DFT results

Hg6S2Te3Se [P1] was studied in PBEsol, where its shear modulus (Hill average) equals 14.27 GPa, its Young's modulus (Hill average) equals 38.96 GPa, its highest zone-centre vibration of the computed cell equals 248.6 cm⁻¹, its energy of mixing from Hg3SSe2 and Hg3STe2 in the Cc structure equals 2.895 meV/atom, its Poisson's ratio (Hill average) equals 0.365 and its longitudinal speed of sound in a polycrystal equals 2.916 km/s.